Computed values

formula & symmetry & method & average distance from Tl to its 6 nearest neighbors [angstrom] & average distance from K to its 6 nearest neighbors [angstrom] \\
\hline
KTl$_2$Bi$_3$S$_6$ & No. 12 & DFT (r2SCAN) & 3.207 & 3.194 \\